Sr2NiAuIn4 (Amm2) by DFT-r2SCAN -> ρλ product along the least favorable axis 23.2 ×10⁻¹⁶ Ω m²
La3Hg2 (I4/mmm) by DFT-r2SCAN -> ρλ product along the least favorable axis 35.7 ×10⁻¹⁶ Ω m², spin polarisation of the current -11 %
dicobalt arsenide (P-62m) by DFT-r2SCAN -> ρλ product along the least favorable axis 80.9 ×10⁻¹⁶ Ω m², spin polarisation of the current 57 %
Zr2RhGa2 (C2/m) by DFT-r2SCAN -> ρλ product along the least favorable axis 34.6 ×10⁻¹⁶ Ω m²
Li2CePaSe4 (P2/m) by DFT-r2SCAN -> ρλ product along the least favorable axis 185 ×10⁻¹⁶ Ω m², spin polarisation of the current 91 %
Y3Co4B4N3 (I4/mmm) by DFT-r2SCAN -> ρλ product along the least favorable axis 83.7 ×10⁻¹⁶ Ω m²
Sr2Zn3AlSi4 (P-4m2) by DFT-r2SCAN -> ρλ product along the least favorable axis 202 ×10⁻¹⁶ Ω m²
Pd8AgZn2 (C2/m) by DFT-r2SCAN -> ρλ product along the least favorable axis 17.7 ×10⁻¹⁶ Ω m²